DFT results

At the PBEsol on HSE06 geometries level, As replacing O (As_O) in α-alumina (charge 0, spin 1/2, about C2 symmetry, nucleus: Al with 6 O at 1.86 to 1.97 Å, 4.72 Å from the atom with the most spin, mean of 2 alike) (remark: the isotropic part lacks core polarization) shows an a_iso(²⁷Al) of 16.6 MHz and a ²⁷Al dipolar hyperfine coupling b (A∥ = a_iso + 2b) of 1.56 MHz.